DFT results

Crystal; Symmetry; Case; experiment; Functional; Remark; Result
MgCdZnO3; P3m1; +1.5% axial strain along [1-100] at fixed cross-section; -; WC; -; calculated smallest direct gap 0.878 eV
rock salt zirconium carbide; Fm-3m; -; zone-centre TO phonon = 13 THz (zone-centre optical mode, TO and LO not distinguished); DFT-PBEsol; without LO-TO splitting; highest zone-center phonon 442 cm-1
antimony trisulfide; -; freestanding sheet, both in-plane lattice constants changed by -2%; -; DFT-HSE06; -; electron affinity 4.5 eV
BaPbRu2O6; P42/mcm; -; -; DFT-PBEsol; -; magnetic moment 0.3 μB/atom
CdIn; Pmmn; -; -; DFT-PBEsol; -; "lattice constant a 3.220 Å; lattice constant b 4.410 Å; lattice constant c 6.466 Å; density 8.219 g/cm³; mean distance to the nearest neighbour 3.115 Å; shortest distance from In to its first shell of neighbours 3.121 Å"
tetragonal tin monoxide; -; -0.8% equibiaxial strain in (001); -; PBE+D3(BJ); -; "density of states within about 0.2 eV of the Fermi level 0.048 states/eV per atom; energy relative to the unstrained cell 1.393 meV/atom; mean in-plane stress, positive in tension -1.378 GPa"
CrAlC; R-3m; -; -; rev-vdW-DF2; -; "density 4.848 g/cm³; mean distance to the nearest neighbour 2.164 Å; lattice constant a 2.600 Å; lattice constant c 31.93 Å; mean distance from the Al site to its 3 nearest neighbours 2.558 Å"
PbHg6S7; R3m; fixed PbCd6S7 cell; -; DFT-r2SCAN; -; calculated smallest direct gap 0.167 eV
Cd3Al2O6; R3m; -; -; DFT-PBEsol; doubtful; density of states within about 0.4 eV of the Fermi level 0.051 states/eV per atom
AlBN2; Cm; -1.6% equibiaxial strain in (100); -; DFT-PBEsol; -; "longest distance from B to its first shell of neighbours 1.491 Å; strain normal to the (100) plane 1.357 %"
Fe4RhCo3; P4/mmm; under 3 GPa; -; DFT-PBEsol; -; magnetic moment 2.2 μB/atom
ZrPtGe; F-43m; -; -; HSEsol; -; calculated smallest direct gap 2.408 eV